Calculated properties

Within r2SCAN+rVV10, PbBi2Po2S2 [R-3m] is found to have an rms displacement of Pb along c at 298 K of 0.116 Å, a root-mean-square displacement of lead perpendicular to the c axis at 298 K of 0.121 Å, an rms displacement of Bi along c at 298 K of 0.132 Å, a root-mean-square displacement of bismuth perpendicular to the c axis at 298 K of 0.114 Å, an rms displacement of Po along c at 298 K of 0.115 Å and a root-mean-square displacement of polonium perpendicular to the c axis at 298 K of 0.108 Å.
PrSc3(BO3)4 [C2/c] was studied in DFT (r2SCAN), where its √⟨u_a²⟩ of B at 298 K equals 0.077 Å, its rms displacement of B along the b axis at 298 K equals 0.070 Å, its rms displacement of B along c at 298 K equals 0.080 Å, its √⟨u_a²⟩ of O at 298 K equals 0.097 Å, its rms displacement of O along the b axis at 298 K equals 0.089 Å and its rms displacement of O along c at 298 K equals 0.100 Å.
Within r2SCAN+U, Y2MoO5 [Pnma] is found to have a √⟨u_a²⟩ of Y at 298 K of 0.061 Å, an rms displacement of Y along the b axis at 298 K of 0.056 Å, an rms displacement of Y along c at 298 K of 0.060 Å, a √⟨u_a²⟩ of Mo at 298 K of 0.049 Å, an rms displacement of Mo along the b axis at 298 K of 0.046 Å and an rms displacement of Mo along c at 298 K of 0.050 Å.
Ba2NdRuO6 [C2/m] was studied in DFT (r2SCAN), where its √⟨u_a²⟩ of Ba at 298 K equals 0.094 Å, its rms displacement of Ba along the b axis at 298 K equals 0.097 Å, its rms displacement of Ba along c at 298 K equals 0.093 Å, its √⟨u_a²⟩ of Nd at 298 K equals 0.066 Å, its rms displacement of Nd along the b axis at 298 K equals 0.064 Å and its rms displacement of Nd along c at 298 K equals 0.064 Å.
MnPdTeO6 [P-31c] was studied in r2SCAN+U, where its rms displacement of Mn along c at 298 K equals 0.077 Å, its root-mean-square displacement of manganese perpendicular to the c axis at 298 K equals 0.080 Å, its rms displacement of Pd along c at 298 K equals 0.066 Å, its root-mean-square displacement of palladium perpendicular to the c axis at 298 K equals 0.052 Å, its rms displacement of Te along c at 298 K equals 0.066 Å and its root-mean-square displacement of tellurium perpendicular to the c axis at 298 K equals 0.053 Å.
Within r2SCAN+U+rVV10, CsCoCl3 [P63/mmc] is found to have an rms displacement of Cs along c at 298 K of 0.170 Å, a root-mean-square displacement of cesium perpendicular to the c axis at 298 K of 0.143 Å, an rms displacement of Co along c at 298 K of 0.111 Å, a root-mean-square displacement of cobalt perpendicular to the c axis at 298 K of 0.127 Å, an rms displacement of Cl along c at 298 K of 0.130 Å and a root-mean-square displacement of chlorine perpendicular to the c axis at 298 K of 0.133 Å.
Sr4BiO7 [P21] was studied in DFT (r2SCAN), where its √⟨u_a²⟩ of O at 298 K equals 0.098 Å, its rms displacement of O along the b axis at 298 K equals 0.118 Å and its rms displacement of O along c at 298 K equals 0.106 Å.
Within DFT (r2SCAN), LiSr3SbO6 [R-3c] is found to have an rms displacement of Li along c at 298 K of 0.124 Å, a root-mean-square displacement of lithium perpendicular to the c axis at 298 K of 0.205 Å, an rms displacement of Sr along c at 298 K of 0.077 Å, a root-mean-square displacement of strontium perpendicular to the c axis at 298 K of 0.078 Å, an rms displacement of Sb along c at 298 K of 0.059 Å and a root-mean-square displacement of antimony perpendicular to the c axis at 298 K of 0.059 Å.